DFT results

According to optB88-vdW, Ca4H6BrCl (C2/m) (+3% uniaxial strain along [010], other dimensions held) has a calculated direct band gap of 1.949 eV.

According to r2SCAN+D3(BJ), Hf3S5Se (Cm) (+1.5% shear strain between [010] and [100]) has a m_h* (harmonic average over directions) of 0.414 m_e, a strain energy per atom of 0.378 meV atom⁻¹ and a shear stress component of 0.353 GPa.

According to LAK, Ni2ZnSn4 (R-3m) has a DOS near E_F (about ±0.2 eV) of 0.353 states/eV per atom.

At the r2SCAN meta-GGA level, Ta5Mn4Ni (P4/mmm) shows a density of 13.88 g cm⁻³, a mean NN distance of 2.633 angstrom and an a-axis length of 3.051 angstrom.